Relaxed structures from a DFT study of Hf on Al's site next to interstitial O in Al2O3 (R-3c)

They can include metastable forms and reference structures, such as a clean host or a free molecule. Learned potentials proposed many of the starting structures, and made any amorphous part.

A periodic cell (Al75HfO115, charge +2, net moment 1 μB), relaxed in HSE06:
191
Lattice="4.7529 10.9763 -4.3267 7.1293 -9.6043 -4.3267 -11.8822 -1.372 -4.3267" pbc="T T T"
O -0.74 -1.496 -11.89
O -0.915 1.364 -11.891
O 1.629 -0.019 -11.803
Al -0.041 -0.031 -11.015
Al 0.016 -2.753 -10.561
Al -2.377 1.376 -10.574
Al 2.372 1.368 -10.479
O -1.643 -5.338 -9.754
O 5.468 1.266 -9.75
O 0.928 4.099 -9.752
O -3.829 -4.111 -9.743
O 0.924 -4.124 -9.722
O 3.099 -2.859 -9.726
O -1.644 -2.843 -9.737
O -4.02 -1.262 -9.74
O 0.715 -1.274 -9.703
O 5.475 -1.255 -9.737
O -1.459 0.001 -9.727
O 3.299 -0.003 -9.718
O -4.016 1.258 -9.742
O 0.722 1.251 -9.716
O -1.644 2.852 -9.737
O 3.11 2.855 -9.738
O -3.822 4.1 -9.734
O -1.64 5.366 -9.733
Al -4.765 -5.471 -8.884
Al 0.005 -5.477 -8.888
Al -2.372 -1.372 -8.892
Al 2.373 -1.384 -8.883
Al 7.122 -1.356 -8.905
Al -4.733 2.741 -8.904
Al -0.007 2.744 -8.896
Al 4.762 2.751 -8.897
Al -2.358 6.834 -8.882
Al -4.768 -8.221 -8.381
Al -2.378 -4.116 -8.415
Al 2.37 -4.111 -8.398
Al -4.719 -0.013 -8.429
Al -0.003 -0.006 -8.39
Al 4.753 -0.001 -8.408
Al 9.501 0.016 -8.42
Al -2.369 4.113 -8.412
Al 2.378 4.124 -8.421
Al -4.746 8.101 -8.373
O -0.953 -9.624 -7.6
O -3.102 -8.406 -7.584
O -0.732 -6.775 -7.596
O -5.479 -6.747 -7.567
O -3.294 -5.503 -7.586
O 1.45 -5.495 -7.569
O -5.483 -4.233 -7.571
O -0.729 -4.24 -7.575
O 4.009 -4.216 -7.559
O -3.096 -2.639 -7.576
O 1.646 -2.631 -7.557
O 6.393 -2.613 -7.579
O -5.635 -1.394 -7.571
O -0.922 -1.373 -7.561
O 3.829 -1.37 -7.566
O 8.572 -1.333 -7.58
O -3.095 -0.116 -7.574
O 1.652 -0.112 -7.559
O 6.395 -0.1 -7.574
O -5.402 1.494 -7.587
O -0.73 1.485 -7.567
O 4.028 1.491 -7.574
O 8.781 1.492 -7.575
O 1.454 2.747 -7.577
O 6.211 2.745 -7.577
O -3.274 2.75 -7.563
O -5.474 3.991 -7.565
O -0.723 4.006 -7.579
O 4.031 4.011 -7.586
O 8.784 4.008 -7.573
O -7.857 5.601 -7.579
O -3.101 5.587 -7.562
O 1.648 5.605 -7.589
O -0.922 6.859 -7.579
O -3.102 8.094 -7.553
O -5.685 6.81 -7.545
Al 2.379 1.378 -6.771
Al -6.972 1.487 -6.783
Al -0.002 5.5 -6.752
Al 4.746 5.498 -6.752
Al -7.126 -6.862 -6.726
Al -2.378 -6.874 -6.74
Al 2.386 -6.847 -6.713
Al -4.733 -2.765 -6.734
Al -0.006 -2.75 -6.73
Al 4.751 -2.737 -6.73
Al 9.516 -2.641 -6.743
Al -2.373 1.366 -6.734
Al 7.138 1.375 -6.739
Al -4.744 5.469 -6.711
Al -2.373 9.586 -6.724
Al -2.386 -1.382 -6.258
Al 7.13 -1.368 -6.262
Al -0.021 2.759 -6.268
Al 4.776 2.758 -6.274
Al 2.363 6.888 -6.279
Al 2.375 -9.595 -6.241
Al -4.748 -5.497 -6.247
Al 0.003 -5.485 -6.244
Al 4.721 -5.455 -6.241
Al -7.086 -1.396 -6.215
Al 2.378 -1.38 -6.249
Al -4.691 2.768 -6.246
Al 7.125 6.811 -6.249
Al -2.382 6.856 -6.241
O -9.196 0.55 -5.866
O -8.557 1.663 -5.496
O 3.094 2.698 -5.454
O 3.104 -8.113 -5.402
O 0.92 -6.859 -5.415
O 5.661 -6.843 -5.402
O -1.649 -5.608 -5.425
O 3.095 -5.592 -5.401
O 7.849 -5.592 -5.408
O -8.776 -4.076 -5.388
O -4.02 -4.01 -5.42
O 0.727 -4.002 -5.408
O 5.474 -3.997 -5.402
O -6.2 -2.76 -5.401
O -1.455 -2.744 -5.416
O 3.298 -2.734 -5.391
O -8.767 -1.622 -5.352
O -4.033 -1.484 -5.412
O 0.729 -1.479 -5.394
O 5.496 -1.498 -5.411
O -1.677 0.11 -5.413
O 3.153 0.112 -5.416
O -6.443 0.155 -5.379
O 0.883 1.35 -5.427
O -3.834 1.376 -5.403
O 5.686 1.378 -5.412
O -6.386 2.641 -5.416
O -1.649 2.637 -5.397
O -4.018 4.234 -5.395
O 5.487 4.228 -5.41
O 0.715 4.257 -5.439
O -1.463 5.495 -5.408
O 3.306 5.533 -5.449
O 5.479 6.741 -5.408
O 0.714 6.769 -5.432
O 3.089 8.353 -5.414
O 0.909 9.614 -5.418
Al 2.366 4.228 -4.664
Al 4.742 -8.228 -4.557
Al -2.374 -4.119 -4.585
Al 2.372 -4.112 -4.561
Al -4.738 -0.005 -4.563
Al -0.075 -0.039 -4.593
Al 4.839 -0.031 -4.587
Al -2.377 4.128 -4.558
Al 4.722 8.212 -4.556
Al -9.634 -0.275 -4.35
Al 2.38 -6.859 -4.082
Al -0.003 -2.754 -4.088
Al -4.756 -2.746 -4.091
Al 4.745 -2.75 -4.079
Al -2.386 1.386 -4.084
Al -0.033 5.529 -4.115
Al 4.776 5.505 -4.11
Al -7.063 1.355 -4.003
Hf 2.378 1.417 -3.914
O -0.927 -4.111 -3.262
O -3.114 -2.854 -3.258
O -5.49 -1.253 -3.257
O -0.767 -1.271 -3.252
O 1.501 3.089 -3.275
O 3.814 4.13 -3.305
O 1.645 5.507 -3.303
O 1.648 -5.385 -3.244
O 3.831 -4.119 -3.239
O 1.643 -2.881 -3.234
O 4.023 -1.233 -3.233
O 1.398 -0.128 -3.164
O -3.3 0.008 -3.247
O -5.455 1.265 -3.225
O -0.709 1.261 -3.246
O 4.239 1.307 -3.223
O -3.101 2.865 -3.235
O -0.951 4.159 -3.243
Al -2.414 -1.377 -2.411
Al -0.109 2.795 -2.38
Al 2.392 -1.471 -2.339
Al 2.26 4.355 -2.036
Al -0.054 -0.08 -1.913
O -1.672 -0.111 -1.08
O 0.91 -1.415 -1.045
O 0.645 1.416 -1.028

A periodic cell (Al75HfO115, charge +1), relaxed in HSE06:
191
Lattice="4.7529 10.9763 -4.3267 7.1293 -9.6043 -4.3267 -11.8822 -1.372 -4.3267" pbc="T T T"
O -0.748 -1.506 -11.902
O 1.59 -0.012 -11.928
O -0.941 1.355 -11.921
Al -0.03 -0.031 -11.07
Al -0.006 -2.738 -10.584
Al -2.382 1.379 -10.581
Al 2.375 1.3 -10.507
O 5.46 1.264 -9.754
O 3.126 2.879 -9.762
O -1.649 -5.389 -9.703
O -3.826 -4.112 -9.73
O 0.941 -4.077 -9.738
O 3.112 -2.857 -9.726
O -1.654 -2.844 -9.74
O -4.023 -1.254 -9.74
O 0.718 -1.261 -9.731
O 5.478 -1.277 -9.729
O -1.457 0.01 -9.748
O 3.297 -0.034 -9.698
O -4.027 1.264 -9.74
O 0.727 1.261 -9.74
O -1.632 2.86 -9.745
O -3.824 4.109 -9.735
O 0.962 4.155 -9.742
O -1.644 5.374 -9.732
Al -4.735 -5.475 -8.881
Al 0.025 -5.355 -8.874
Al 2.363 -1.386 -8.875
Al 7.125 -1.381 -8.884
Al -2.377 -1.348 -8.897
Al -4.751 2.744 -8.897
Al 0.011 2.761 -8.9
Al 4.762 2.754 -8.878
Al -2.373 6.847 -8.888
Al -4.888 -8.236 -8.497
Al -2.367 -4.055 -8.408
Al 2.421 -4.086 -8.405
Al -4.752 -0.001 -8.42
Al 0 0.017 -8.418
Al 4.749 -0.003 -8.391
Al 9.492 -0.015 -8.413
Al -2.375 4.108 -8.411
Al -4.759 8.143 -8.411
Hf -0.198 -8.181 -8.3
Al 2.387 4.129 -8.336
O -2.348 -7.649 -7.875
O -3.272 -8.662 -7.643
O -5.458 -6.749 -7.571
O -5.489 -4.218 -7.56
O 4.054 -4.217 -7.568
O -0.702 -4.099 -7.577
O -3.105 -2.592 -7.571
O 1.665 -2.611 -7.562
O 6.407 -2.634 -7.569
O -5.67 -1.379 -7.58
O 3.84 -1.372 -7.557
O 8.578 -1.379 -7.568
O -0.928 -1.328 -7.572
O -3.112 -0.092 -7.578
O 1.648 -0.102 -7.578
O 6.399 -0.11 -7.575
O -5.486 1.483 -7.575
O -0.725 1.5 -7.582
O 4.025 1.492 -7.576
O 8.768 1.477 -7.578
O -3.302 2.743 -7.576
O 1.462 2.747 -7.581
O 6.208 2.746 -7.573
O -5.481 3.999 -7.571
O -0.716 4.01 -7.584
O 4.035 4.01 -7.557
O 8.784 4.005 -7.569
O -7.867 5.584 -7.562
O -3.101 5.58 -7.565
O -5.689 6.822 -7.574
O -0.922 6.857 -7.565
O -3.11 8.075 -7.564
O -1.047 -9.806 -7.538
O 1.525 -5.422 -7.546
O -3.303 -5.348 -7.505
O 1.651 5.612 -7.549
O -0.624 -6.437 -7.448
Al -7.141 1.339 -6.805
Al -7.122 -6.858 -6.725
Al 2.416 -6.826 -6.704
Al 9.501 -2.751 -6.723
Al -4.745 -2.735 -6.729
Al 0.006 -2.664 -6.727
Al 4.768 -2.736 -6.722
Al -2.378 1.381 -6.741
Al 2.377 1.37 -6.732
Al 7.127 1.371 -6.731
Al -4.751 5.475 -6.727
Al 0 5.49 -6.722
Al 4.756 5.502 -6.715
Al -2.37 9.517 -6.695
Al -2.301 -6.539 -6.547
Al 4.763 -5.469 -6.256
Al -7.12 -1.401 -6.282
Al -2.384 -1.355 -6.254
Al -9.531 2.731 -6.261
Al -0.006 2.746 -6.255
Al -4.765 2.753 -6.254
Al 2.378 -9.609 -6.24
Al -4.768 -5.448 -6.24
Al 0.108 -5.369 -6.184
Al 2.392 -1.369 -6.245
Al 7.138 -1.37 -6.248
Al 4.756 2.746 -6.242
Al -2.377 6.829 -6.245
Al 7.13 6.847 -6.238
Al 2.374 6.857 -6.225
O -8.646 1.213 -5.587
O 3.096 -8.12 -5.4
O 5.634 -6.877 -5.43
O 0.94 -6.833 -5.392
O 3.123 -5.588 -5.394
O 7.834 -5.627 -5.403
O -8.776 -4.036 -5.398
O -4.025 -3.984 -5.382
O 5.498 -4.004 -5.399
O 0.77 -3.936 -5.374
O -6.212 -2.75 -5.405
O -1.45 -2.71 -5.394
O 3.315 -2.74 -5.402
O -8.774 -1.556 -5.44
O -4.029 -1.48 -5.408
O 0.733 -1.457 -5.412
O 5.493 -1.484 -5.41
O -6.391 0.093 -5.44
O -1.664 0.124 -5.421
O 3.106 0.112 -5.421
O -3.852 1.382 -5.405
O 0.919 1.375 -5.424
O 5.677 1.371 -5.415
O -1.656 2.636 -5.421
O 3.103 2.63 -5.416
O -6.442 2.698 -5.427
O -4.026 4.23 -5.407
O 0.726 4.227 -5.415
O 5.481 4.226 -5.402
O -1.451 5.478 -5.407
O 3.295 5.484 -5.401
O 0.724 6.744 -5.397
O 5.478 6.739 -5.401
O 3.089 8.34 -5.4
O 0.905 9.597 -5.407
O -1.572 -5.5 -5.301
Al -9.641 -0.209 -4.669
Al 4.722 -8.264 -4.571
Al -4.745 -0.009 -4.579
Al -0.012 0.015 -4.589
Al 4.756 -0.007 -4.586
Al -2.374 4.11 -4.571
Al 2.37 4.108 -4.574
Al 4.736 8.218 -4.571
Al 2.41 -4.099 -4.542
Al -2.378 -4.049 -4.519
Al 2.382 -6.852 -4.07
Al -4.768 -2.743 -4.085
Al 0.011 -2.729 -4.073
Al 4.764 -2.744 -4.086
Al -2.395 1.371 -4.099
Al 2.37 1.359 -4.103
Al 0 5.486 -4.082
Al 4.749 5.481 -4.078
O -0.744 -1.261 -3.251
O 4.028 -1.274 -3.254
O -3.307 -0.008 -3.25
O 1.45 -0.011 -3.26
O -0.75 1.248 -3.28
O 4.033 1.227 -3.29
O 1.625 2.85 -3.281
O 3.82 4.105 -3.252
O 1.653 -5.371 -3.235
O -0.917 -4.085 -3.212
O 3.844 -4.117 -3.239
O 1.659 -2.859 -3.238
O -3.122 -2.848 -3.231
O -5.504 -1.253 -3.248
O -5.433 1.274 -3.211
O -3.097 2.862 -3.248
O -0.919 4.111 -3.25
O 1.643 5.366 -3.231
Al -0.014 2.718 -2.459
Al -2.394 -1.376 -2.401
Al 2.375 -1.39 -2.419
Al -0.038 -0.047 -1.963
O 0.657 1.439 -1.156
O 0.909 -1.401 -1.104
O -1.671 -0.129 -1.093

A periodic cell (Al75HfO115, charge -1), relaxed in HSE06:
191
Lattice="4.7529 10.9763 -4.3267 7.1293 -9.6043 -4.3267 -11.8822 -1.372 -4.3267" pbc="T T T"
O -0.723 -1.488 -11.899
O 1.636 0.12 -11.913
O -0.858 1.41 -11.809
Al 0.009 -0.005 -11.035
Al -0.009 -2.742 -10.583
Al 2.382 1.38 -10.573
Al -2.39 1.371 -10.535
O -1.649 -5.373 -9.744
O -3.825 -4.109 -9.728
O 0.902 -4.101 -9.745
O -1.654 -2.849 -9.74
O 3.096 -2.834 -9.746
O -4.03 -1.27 -9.732
O 0.726 -1.257 -9.746
O 5.477 -1.261 -9.739
O -1.451 0.001 -9.723
O 3.289 -0.003 -9.743
O -4.034 1.244 -9.711
O 5.457 1.247 -9.743
O 0.744 1.264 -9.712
O -1.646 2.862 -9.717
O 3.107 2.858 -9.731
O -3.829 4.13 -9.713
O 0.954 4.133 -9.679
O -1.646 5.399 -9.69
Al -4.742 -5.464 -8.852
Al -0.01 -5.48 -8.902
Al -2.381 -1.367 -8.89
Al 2.371 -1.371 -8.902
Al 7.125 -1.376 -8.895
Al -4.751 2.749 -8.886
Al 4.742 2.738 -8.899
Al 0.005 2.751 -8.873
Al -2.375 6.867 -8.882
Al -2.373 -4.101 -8.412
Al 2.374 -4.113 -8.428
Al 9.511 -0.052 -8.41
Al -4.749 0.009 -8.405
Al -0.003 0.008 -8.403
Al 4.752 -0.004 -8.419
Al -2.382 4.124 -8.406
Al 2.377 4.117 -8.395
Al -4.756 8.236 -8.426
Al -4.702 -8.095 -8.298
O -0.937 -9.61 -7.575
O -0.739 -6.746 -7.578
O 1.397 -5.448 -7.58
O -5.465 -4.185 -7.561
O -0.739 -4.213 -7.575
O 4.022 -4.209 -7.576
O -3.103 -2.624 -7.567
O 1.655 -2.633 -7.588
O 6.405 -2.625 -7.58
O -5.669 -1.354 -7.565
O -0.91 -1.381 -7.586
O 3.839 -1.374 -7.579
O 8.582 -1.393 -7.571
O -3.101 -0.119 -7.585
O 1.656 -0.121 -7.584
O 6.404 -0.112 -7.582
O -5.497 1.492 -7.585
O -0.732 1.488 -7.558
O 4.02 1.478 -7.581
O -3.294 2.747 -7.563
O 1.46 2.747 -7.564
O 6.186 2.73 -7.571
O -5.496 4.007 -7.585
O -0.732 4.004 -7.554
O 4.022 4 -7.563
O -7.86 5.595 -7.574
O -3.107 5.619 -7.572
O 1.647 5.601 -7.553
O -5.676 6.864 -7.586
O -0.918 6.87 -7.558
O -3.111 8.125 -7.578
O -3.077 -8.331 -7.549
O -3.254 -5.448 -7.545
O 8.789 1.429 -7.543
O -5.344 -6.637 -7.355
O 8.654 3.989 -7.442
Al 2.308 -6.837 -6.789
Al -7.089 -6.86 -6.741
Al -2.365 -6.833 -6.708
Al 4.761 -2.75 -6.734
Al 9.504 -2.758 -6.725
Al -4.752 -2.719 -6.727
Al 0.009 -2.745 -6.748
Al -7.133 1.372 -6.737
Al -2.39 1.354 -6.669
Al 2.381 1.367 -6.741
Al 7.129 1.361 -6.723
Al -4.764 5.495 -6.749
Al -0.01 5.485 -6.718
Al 4.75 5.482 -6.721
Al -2.394 9.601 -6.737
Al 2.335 -9.635 -6.285
Al -0.02 -5.468 -6.257
Al -2.375 -1.38 -6.257
Al 2.405 -1.38 -6.269
Al 7.141 6.843 -6.252
Al 4.819 -5.523 -6.192
Al -4.727 -5.446 -6.169
Al -7.128 -1.365 -6.248
Al 7.13 -1.376 -6.248
Al -9.529 2.739 -6.243
Al -4.753 2.747 -6.246
Al -0.003 2.731 -6.238
Al 4.752 2.739 -6.249
Al 2.37 6.833 -6.242
Al -2.385 6.858 -6.247
O -1.645 0.075 -5.452
O -3.858 1.343 -5.475
O 0.967 1.342 -5.468
O -4.055 4.293 -5.487
O 2.926 -8.124 -5.431
O 0.87 -6.835 -5.407
O -1.645 -5.589 -5.395
O 3.098 -5.629 -5.426
O 7.88 -5.581 -5.37
O -8.762 -4.012 -5.417
O -4.012 -3.979 -5.38
O 0.741 -4.01 -5.412
O 5.506 -3.928 -5.417
O -1.445 -2.758 -5.42
O -6.206 -2.734 -5.398
O 3.306 -2.744 -5.411
O -8.779 -1.482 -5.404
O -4.024 -1.481 -5.403
O 0.757 -1.518 -5.446
O 5.486 -1.457 -5.416
O -6.412 0.114 -5.415
O 3.128 0.101 -5.425
O -8.606 1.36 -5.412
O 5.675 1.371 -5.413
O -6.415 2.637 -5.414
O -1.636 2.625 -5.361
O 3.113 2.626 -5.407
O 0.725 4.218 -5.398
O 5.483 4.225 -5.415
O -1.466 5.485 -5.407
O 3.296 5.471 -5.403
O 0.721 6.74 -5.404
O 5.482 6.741 -5.414
O 3.1 8.286 -5.399
O 0.93 9.604 -5.411
Hf 4.831 -8.126 -4.733
O 5.621 -6.306 -4.745
Al 0.011 -0.057 -4.691
Al -2.364 -4.108 -4.554
Al 2.404 -4.126 -4.581
Al -9.546 -0.003 -4.579
Al -4.735 0.03 -4.592
Al 4.764 0.004 -4.568
Al -2.441 4.127 -4.579
Al 2.374 4.098 -4.559
Al 4.759 8.222 -4.577
Al 2.306 -6.85 -4.074
Al 0.027 -2.787 -4.1
Al -4.753 -2.735 -4.082
Al 4.781 -2.737 -4.096
Al 2.38 1.34 -4.099
Al -7.154 1.364 -4.098
Al -0.011 5.481 -4.08
Al 4.746 5.48 -4.085
Al -2.318 1.469 -3.884
O -3.422 2.949 -3.547
O -0.481 1.103 -3.449
O 3.861 -4.131 -3.257
O 1.678 -2.884 -3.255
O -0.699 -1.337 -3.282
O 1.558 -0.077 -3.262
O -5.524 1.239 -3.264
O 4.028 1.257 -3.25
O 1.647 2.836 -3.252
O 1.638 -5.371 -3.244
O -0.918 -4.135 -3.247
O -3.102 -2.863 -3.243
O -5.487 -1.265 -3.244
O 4.061 -1.27 -3.241
O -3.287 0.002 -3.234
O -0.922 4.129 -3.231
O 3.822 4.11 -3.244
O 1.642 5.367 -3.243
Al -0.036 2.651 -2.496
Al -2.346 -1.407 -2.429
Al 2.428 -1.415 -2.411
O -1.872 2.157 -2.209
Al 0.083 -0.069 -2.039
O 0.949 -1.401 -1.099
O -1.539 -0.269 -1.133
O 0.635 1.494 -1.098

A periodic cell (Al75HfO115, charge +2, net moment 1 μB), relaxed in DD-r2SCAN (32.2% exact exchange):
191
Lattice="4.7188 10.8976 -4.2966 7.0782 -9.5354 -4.2966 -11.797 -1.3622 -4.2966" pbc="T T T"
O -0.735 -1.486 -11.806
O -0.91 1.353 -11.804
O 1.616 -0.021 -11.72
Al -0.041 -0.032 -10.937
Al 0.017 -2.733 -10.488
Al -2.358 1.366 -10.501
Al 2.355 1.357 -10.411
O -1.629 -5.3 -9.686
O -3.801 -4.082 -9.675
O 0.919 -4.095 -9.654
O -1.63 -2.822 -9.669
O 3.079 -2.838 -9.658
O -3.99 -1.254 -9.671
O 5.437 -1.247 -9.67
O -1.449 0 -9.657
O 3.275 -0.004 -9.652
O -3.985 1.249 -9.674
O 5.43 1.258 -9.683
O -1.631 2.831 -9.668
O 3.089 2.833 -9.671
O -3.794 4.07 -9.666
O 0.922 4.069 -9.683
O -1.627 5.328 -9.665
O 0.71 -1.267 -9.634
O 0.718 1.242 -9.649
Al -4.73 -5.433 -8.82
Al 0.008 -5.437 -8.825
Al -2.354 -1.363 -8.828
Al 2.357 -1.374 -8.821
Al 7.072 -1.347 -8.842
Al -4.696 2.721 -8.841
Al -0.006 2.723 -8.833
Al 4.729 2.731 -8.835
Al -2.34 6.785 -8.82
Al -2.359 -4.087 -8.356
Al -4.682 -0.013 -8.371
Al 4.719 -0.002 -8.351
Al 9.433 0.016 -8.362
Al -2.35 4.084 -8.354
Al 2.361 4.095 -8.363
Al -4.735 -8.169 -8.326
Al 2.355 -4.082 -8.34
Al -0.003 -0.007 -8.332
Al -4.712 8.044 -8.317
O -0.949 -9.556 -7.55
O -3.08 -8.347 -7.533
O -5.439 -6.702 -7.515
O -0.725 -6.726 -7.541
O -3.269 -5.463 -7.532
O 1.442 -5.456 -7.516
O -5.443 -4.203 -7.518
O -0.723 -4.208 -7.521
O 3.982 -4.186 -7.506
O -3.073 -2.621 -7.522
O 1.635 -2.614 -7.504
O 6.348 -2.596 -7.525
O -5.592 -1.384 -7.518
O -0.913 -1.364 -7.507
O 3.804 -1.361 -7.513
O 8.511 -1.323 -7.527
O -3.071 -0.116 -7.52
O 1.641 -0.111 -7.507
O 6.349 -0.099 -7.521
O -5.358 1.482 -7.535
O -0.724 1.473 -7.515
O 4 1.48 -7.522
O 8.717 1.479 -7.521
O -3.248 2.731 -7.51
O 1.445 2.727 -7.525
O 6.168 2.725 -7.524
O -5.434 3.962 -7.512
O -0.717 3.978 -7.526
O 4.002 3.983 -7.533
O 8.721 3.979 -7.519
O -3.078 5.546 -7.509
O -7.8 5.558 -7.525
O 1.636 5.563 -7.535
O -5.643 6.761 -7.492
O -0.914 6.81 -7.525
O -3.08 8.037 -7.502
Al -7.073 -6.813 -6.679
Al -2.361 -6.826 -6.692
Al 2.37 -6.798 -6.664
Al -4.698 -2.746 -6.685
Al -0.005 -2.731 -6.681
Al 4.719 -2.718 -6.682
Al 9.449 -2.62 -6.694
Al -2.354 1.355 -6.686
Al 2.363 1.368 -6.728
Al 7.088 1.364 -6.691
Al -6.912 1.476 -6.736
Al -4.709 5.43 -6.663
Al -0.001 5.46 -6.703
Al 4.714 5.459 -6.703
Al -2.357 9.517 -6.677
Al 2.359 -9.527 -6.197
Al -4.714 -5.458 -6.204
Al 0.004 -5.446 -6.201
Al 4.69 -5.417 -6.198
Al -7.035 -1.388 -6.171
Al -2.368 -1.372 -6.214
Al 2.362 -1.371 -6.207
Al 7.08 -1.359 -6.219
Al -4.654 2.75 -6.202
Al -0.021 2.738 -6.225
Al 4.743 2.738 -6.231
Al -2.364 6.807 -6.198
Al 2.347 6.838 -6.235
Al 7.076 6.763 -6.205
O -9.107 0.565 -5.818
O 3.082 -8.056 -5.364
O 0.914 -6.81 -5.376
O 5.619 -6.795 -5.363
O -1.636 -5.568 -5.386
O 3.074 -5.552 -5.363
O 7.795 -5.55 -5.368
O -8.712 -4.046 -5.351
O -3.99 -3.983 -5.381
O 0.723 -3.975 -5.369
O 5.437 -3.97 -5.364
O -6.156 -2.741 -5.363
O -1.445 -2.725 -5.377
O 3.274 -2.715 -5.353
O -4.004 -1.473 -5.374
O 0.725 -1.469 -5.356
O 5.458 -1.487 -5.372
O -1.664 0.108 -5.374
O 3.134 0.109 -5.381
O 0.875 1.338 -5.391
O -3.807 1.365 -5.365
O 5.645 1.368 -5.373
O -8.496 1.662 -5.441
O -6.336 2.623 -5.379
O -1.635 2.618 -5.359
O 3.073 2.681 -5.418
O -3.986 4.204 -5.356
O 0.711 4.224 -5.399
O 5.449 4.196 -5.37
O -1.452 5.455 -5.37
O 3.283 5.492 -5.409
O 0.71 6.72 -5.393
O 5.442 6.693 -5.369
O 3.068 8.291 -5.375
O 0.901 9.543 -5.38
O -8.707 -1.603 -5.318
O -6.398 0.155 -5.34
Al -2.356 -4.09 -4.551
Al -0.075 -0.042 -4.556
Al 4.807 -0.032 -4.553
Al 2.35 4.198 -4.63
Al 4.708 -8.17 -4.523
Al 2.356 -4.084 -4.528
Al -4.703 -0.005 -4.529
Al -2.358 4.097 -4.524
Al 4.689 8.152 -4.523
Al -9.578 -0.277 -4.325
Al 2.364 -6.81 -4.053
Al -4.721 -2.727 -4.062
Al -0.002 -2.735 -4.058
Al 4.712 -2.731 -4.051
Al -2.368 1.376 -4.056
Al -0.033 5.488 -4.086
Al 4.743 5.465 -4.081
Al -7.01 1.345 -3.97
Hf 2.36 1.404 -3.892
O 3.788 4.096 -3.278
O 1.635 5.469 -3.281
O 1.636 -5.348 -3.22
O -0.919 -4.082 -3.237
O 3.805 -4.09 -3.216
O 1.632 -2.861 -3.21
O -3.091 -2.833 -3.235
O -0.761 -1.264 -3.227
O -5.451 -1.244 -3.235
O 3.994 -1.224 -3.211
O -3.275 0.007 -3.224
O -5.414 1.256 -3.201
O -0.704 1.252 -3.224
O 4.209 1.298 -3.195
O -3.078 2.843 -3.212
O 1.494 3.066 -3.245
O -0.94 4.127 -3.218
O 1.387 -0.13 -3.142
Al -2.395 -1.368 -2.392
Al -0.105 2.769 -2.357
Al 2.373 -1.46 -2.322
Al 2.242 4.33 -2.023
Al -0.053 -0.073 -1.893
O -1.661 -0.111 -1.071
O 0.903 -1.405 -1.036
O 0.645 1.408 -1.025
